HfO2/SiO2 on Si(110), Si dangling bond (backed by three Si, a centre of the Pb family) near the interface, 0.9 Å into the Si from interface 1, the upper (110) face of Si against SiO2
functional: TASK
remark: one site in one model; shallow levels aren't counted
q(EF = E_VBM), Si: 1 e
charge state of lowest formation energy at the Si conduction band minimum: 0.00 e

SiO2 on a Si(111) substrate, Si dangling bond (backed by three Si, a centre of the Pb family) near the interface, 0.8 Å into the Si from interface 2
functional: r2SCAN
remark: one site in one model; shallow levels aren't counted
q(EF = E_VBM), Si: 0.00 e
charge state of lowest formation energy at the Si conduction band minimum: -1 e

interstitial H near the Al2O3/Si(001) interface, 1.5 Å into the amorphous Al2O3 from interface 2, the lower (001) face of Si against Al2O3, bonded to 1 O at charge +1, bonded to 1 Si at charge -1
functional: HSE06
remark: one site in one model; shallow levels aren't counted; its depth differs with its charge
q(EF = E_VBM), Si: 1 e
charge state of lowest formation energy at the Si conduction band minimum: -1 e

N vacancy with added 2 H near the interface of Si3N4 on Si(001), 0.1 Å into the Si from interface 1
functional: r2SCAN
remark: one site in one model; shallow levels aren't counted
q(EF = E_VBM), Si: 1 e
charge state of lowest formation energy at the Si conduction band minimum: 0.00 e

interstitial H near the interface of Hf0.5Zr0.5O2/SiO2 on Si(001), 2.8 Å into the amorphous SiO2 from interface 3, the second interface of SiO2 with Hf0.5Zr0.5O2, bonded to 1 O at charge +1, bonded to 1 Hf at charge -1
functional: HSE06
remark: one site in one model; shallow levels aren't counted
q(EF = E_VBM), Si: 1 e
charge state of lowest formation energy at the Si conduction band minimum: -1 e

near-interfacial oxygen vacancy in the Si2N2O/Si(001) system, 1.8 Å into the amorphous Si2N2O from interface 2, at a site bonded to 2 Si
functional: r2SCAN
remark: one site in one model; shallow levels aren't counted; a lower state of another sort isn't counted
q(EF = E_VBM), Si: 1 e
charge state of lowest formation energy at the Si conduction band minimum: 0.00 e

near-interfacial nitrogen vacancy in the Si4O5N2/Si(001) system, 3.0 Å into the amorphous Si4O5N2 from interface 2, at a site bonded to 3 Si
functional: HSE06
remark: one site in one model; shallow levels aren't counted; the defect moves or rebonds away from this site
q(EF = E_VBM), Si: 1 e
charge state of lowest formation energy at the Si conduction band minimum: -1 e

interstitial H near the interface of HfO2 on Si(001), 3.7 Å into the Si from interface 1, the upper (001) face of Si against HfO2, bonded to 2 Si at charge +1, bonded to 1 Si at charge -1
functional: r2SCAN
remark: one site in one model; shallow levels aren't counted; its depth differs with its charge
q(EF = E_VBM), Si: 1 e
charge state of lowest formation energy at the Si conduction band minimum: -1 e